Within HSE06, monoclinic In3Ga4AlAs8 (Pm) is found to have a formation enthalpy of -0.4 eV per atom.
Within r²SCAN, the (010) surface of GaAl4P4As (Cm) (5.8 Å film) is found to have a valence band maximum below the vacuum level of 5.7 eV.
Within r²SCAN, Zr2TiNi4Ge4 (Immm) is found to have a cell volume per atom of 15 Å^3/atom.
In3Ga3AsP5 (Pm) was studied in GFN1-xTB (tight binding), where its cell volume per atom equals 26 Å^3/atom.